| Formula | Symmetry | Case | Theory | Remark | Result | expt. |
|---|---|---|---|---|---|---|
| RbYAl₈ | C2/m, #12 | - | DFT-PBE | - | density of states within about 0.2 eV of the Fermi level 0.262 states/eV per atom | - |
| Li₂MgSb | P4/mmm, #123 | - | PBE+D3(BJ) | - | density of states within about 0.2 eV of the Fermi level 0.207 states/eV per atom; mean Fermi velocity 8.241 10⁵ m/s | - |
| Ag₃Sn | Pm3̄m, #221 | - | DFT-PBEsol | - | density of states within about 0.2 eV of the Fermi level 0.293 states/eV per atom; mean Fermi velocity 11.73 10⁵ m/s; shear modulus (Hill average) 26.54 GPa; Young's modulus (Hill average) 73.22 GPa; elastic constant C11 126.5 GPa; elastic constant C12 88.55 GPa | Ag3Sn (Pmmn): Young's modulus 78.9 GPa (nanoindentation) |
| CdHgAsCl | P3m1, #156 | - | DFT (LDA) | - | density of states within about 0.2 eV of the Fermi level 0.154 states/eV per atom; mean Fermi velocity 3.846 10⁵ m/s | - |
| Hf₃TaC₄ | Pm3̄m, #221 | - | DFT-PBE | - | density of states within about 0.2 eV of the Fermi level 0.179 states/eV per atom | - |
| TaN | P6₃/mmc, #194 | - | RPBE | - | density of states within about 0.2 eV of the Fermi level 0.270 states/eV per atom | - |
| Ga₂AsBi | P4̄m2, #115 | under 1.5 GPa | DFT-PBEsol | - | density of states within about 0.2 eV of the Fermi level 0.404 states/eV per atom; mean Fermi velocity 10.29 10⁵ m/s | - |
| IrPdSi₂ | Pmn2₁, #31 | - | SCAN | - | density of states within about 0.2 eV of the Fermi level 0.167 states/eV per atom | - |
| Au₃La | Fm3̄m, #225 | lattice parameters set to Mg₃La values | PBEsol+SOC | doubtful | density of states within about 0.2 eV of the Fermi level 0.320 states/eV per atom | - |
| CaCdGe | P-62m | - | DFT-PBEsol | doubtful | density of states within about 0.2 eV of the Fermi level 0.115 states/eV per atom | - |
| WCrN | P4/nmm | - | RPBE | - | density of states within about 0.2 eV of the Fermi level 0.516 states/eV per atom | - |
| Ag₄SrP₂ | R3̄m, #166 | - | DFT-PBE | - | density of states within about 0.2 eV of the Fermi level 0.093 states/eV per atom | - |
| Mn2CoPtNi4 | Pmm2 | - | DFT-PBEsol | - | density of states within about 0.2 eV of the Fermi level 1.185 states/eV per atom; spin polarisation near the Fermi level 24.61 %; largest spin moment on one atom 3.092 μB | - |
| NbW₂ | Fmmm, #69 | - | LAK | - | density of states within about 0.2 eV of the Fermi level 0.426 states/eV per atom; mean Fermi velocity 7.869 10⁵ m/s | - |
| B2 NiAl | Pm3̄m, #221 | - | revTPSS | - | density of states within about 0.2 eV of the Fermi level 0.411 states/eV per atom; mean Fermi velocity 7.202 10⁵ m/s | - |
| eta-Hf₃N₂ | - | - | DFT (LDA) | - | density of states within about 0.2 eV of the Fermi level 0.387 states/eV per atom | - |
| ZrW₃TiC₅ | R3m, #160 | biaxial ε∥ = -2.4%, (0001) plane | DFT-PBEsol | - | density of states within about 0.2 eV of the Fermi level 0.405 states/eV per atom; mean in-plane stress, positive in tension -11.62 GPa | - |
| Mg2SnCdSe4 | P4/mmm | - | DFT-PBE | - | density of states within about 0.2 eV of the Fermi level 0.101 states/eV per atom | - |
| TaWMoNi | F4̄3m, #216 | - | DFT-PBE | - | density of states within about 0.2 eV of the Fermi level 1.128 states/eV per atom; mean Fermi velocity 2.779 10⁵ m/s | - |
| δ-HfN | - | biaxial ε∥ = +1%, (001) plane | DFT-PBEsol | - | density of states within about 0.2 eV of the Fermi level 0.298 states/eV per atom; mean Fermi velocity 10.97 10⁵ m/s; energy relative to the unstrained cell 4.844 meV/atom; mean in-plane stress, positive in tension 6.604 GPa | - |
| ZrNbN2 | P-6m2 | - | DFT-PBEsol | - | density of states within about 0.2 eV of the Fermi level 0.385 states/eV per atom; mean Fermi velocity 4.243 10⁵ m/s | - |
| orthorhombic NiGe | Pnma, #62 | biaxially strained by +1.5% in the (001) plane, cell otherwise fixed | DFT-PBE | - | density of states within about 0.2 eV of the Fermi level 0.331 states/eV per atom; energy relative to the unstrained cell 5.769 meV/atom; mean in-plane stress, positive in tension 4.468 GPa | - |
| Ru₂PtCoSi₄ | Pm, #6 | - | DFT-PBE | - | density of states within about 0.2 eV of the Fermi level 0.364 states/eV per atom; spin polarisation near the Fermi level -22.31 %; largest spin moment on one atom 0.407 μB | - |
| Co₅Ge₂Si₃ | P4/mmm, #123 | under 8 GPa | rev-vdW-DF2 | - | density of states within about 0.2 eV of the Fermi level 0.665 states/eV per atom; spin polarisation near the Fermi level -25.30 %; largest spin moment on one atom 0.486 μB | - |
| Hg₄SSeTe₂ | P2/m, #10 | - | DFT-PBE | doubtful | density of states within about 0.2 eV of the Fermi level 0.555 states/eV per atom | - |
| ZrVN₂ | P6̄m2, #187 | - | DFT-PBE | - | density of states within about 0.2 eV of the Fermi level 0.516 states/eV per atom; shear modulus (Hill average) 131.0 GPa; Young's modulus (Hill average) 337.4 GPa; elastic constant C11 443.9 GPa; elastic constant C12 173.6 GPa; elastic constant C13 147.7 GPa | - |
| Ir₇Pt | Cmmm, #65 | biaxial ε∥ = -2.4%, (010) plane | DFT-PBEsol | - | density of states within about 0.2 eV of the Fermi level 0.925 states/eV per atom; energy relative to the unstrained cell 35.24 meV/atom; mean in-plane stress, positive in tension -17.53 GPa | - |
| L12 Pt3Sn | Pm-3m | at 4 GPa | DFT-PBEsol | - | density of states within about 0.2 eV of the Fermi level 0.298 states/eV per atom; mean Fermi velocity 3.051 10⁵ m/s | - |
| MnCo2 | P-3m1 | at 2.5 GPa | DFT-PBEsol | - | density of states within about 0.2 eV of the Fermi level 1.510 states/eV per atom; mean Fermi velocity 2.911 10⁵ m/s | - |
| V3Ge | Pm-3m | on the lattice of Nb3Ge | DFT-PBE | - | density of states within about 0.2 eV of the Fermi level 1.462 states/eV per atom | - |
| Ti3Co2NiSi3 | Amm2 | +1.5% uniaxial strain along [100] | DFT-PBEsol | - | density of states within about 0.2 eV of the Fermi level 0.732 states/eV per atom; energy relative to the unstrained cell 1.701 meV/atom; uniaxial stress, positive in tension 3.164 GPa | - |
| D023 HfAl3 | I4/mmm | - | r2SCAN+rVV10 | - | density of states within about 0.2 eV of the Fermi level 0.272 states/eV per atom | - |